Computed values

Y on Hf's site next to Zr on Hf's site in HfO2 (Pca21) (charge +1, spin 1, about C1 symmetry, nucleus: Zr with 7 O at 2.03 to 2.26 Å, part of the defect, 4.37 Å from the atom with the most spin) was studied in r²SCAN on HSE06 geometries (remark: the electron may be partly the host's own), where its quadrupolar coupling constant of ⁹¹Zr equals -17.0 MHz and its Voronoi atomic spin population ρ equals 0.000 electrons. An In_Zr center in monoclinic ZrO2 (charge 0, spin 1/2, about C1 symmetry, nucleus: Zr with 7 O at 2.09 to 2.20 Å, 2.09 Å from the atom with the most spin) was studied in DD-PBE0 on HSE06 geometries (remark: a lower, rearranged state exists), where its quadrupolar coupling constant of ⁹¹Zr equals -35.1 MHz and its Voronoi atomic spin population ρ equals -0.018 electrons. The (Al_Zr + H_i) complex in HfZrO4 (Pc, no. 7) (polar orthorhombic phase, Hf and Zr in alternate (001) planes, charge -1, spin 1/2, about C1 symmetry, nucleus: Zr with 7 O at 2.06 to 2.28 Å, 3.47 Å from the atom with the most spin) was studied in DD-PBE0 on HSE06 geometries (remark: not checked against measurements; this charge is never the stable one), where its quadrupolar coupling constant of ⁹¹Zr equals -17.8 MHz. A F_O center in zircon-type ZrSiO4 (charge 0, spin 1/2, about Cs symmetry, nucleus: Zr with 7 O at 2.06 to 2.28 Å and 1 F at 2.28 Å, 3.91 Å from the atom with the most spin) was studied in DD-PBE0 on HSE06 geometries (remark: not checked against measurements; this charge is never the stable one), where its quadrupolar coupling constant of ⁹¹Zr equals -36.3 MHz. The (Al_La + Zr_La) complex in hexagonal La2O3 (P-3m1, no. 164) (charge 0, spin 1/2, about Cs symmetry, nucleus: Zr with 5 O at 2.05 to 2.34 Å and 1 Al at 3.12 Å, part of the defect and with the most spin) was studied in PBEsol on HSE06 geometries (remark: not checked against measurements; this charge is never the stable one), where its quadrupolar coupling constant of ⁹¹Zr equals -69.1 MHz. The (F_O + Zr_Al) complex in α-Al2O3 (R-3c, no. 167) (charge -1, spin 1/2, about C1 symmetry, nucleus: Zr with 5 O at 2.06 to 2.37 Å and 1 F at 2.11 Å, part of the defect and with the most spin) was studied in DD-PBE0 on HSE06 geometries (remark: not checked against measurements), where its quadrupolar coupling constant of ⁹¹Zr equals -25.6 MHz. Within HSE06 hybrid DFT, the (Hf_Al + Zr_Al) complex in wurtzite AlN (charge +1, spin 1/2, about C1 symmetry, nucleus: Zr with 4 N at 2.04 to 2.10 Å, part of the defect and with the most spin) (remark: not checked against measurements) is found to have a quadrupolar coupling constant of ⁹¹Zr of 38.0 MHz and an asymmetry of the EFG tensor of 0.54.